Formula  Space group  Case  Theory  Result
ordered FeGe1.5Si0.5  Fmm2  +3% shear deformation between [001] and [010]  PET-OMat-S (machine-learned potential)  strain energy per atom 4.025 meV/atom; σ_shear 3.095 GPa
Ca2Sc2CAs2  P-6m2  +3.6% strain along the [0001] axis, no transverse cell relaxation  DFT (PBE)  strain energy per atom 9.687 meV/atom; stress along the uniaxial loading direction (positive for tension) 3.594 GPa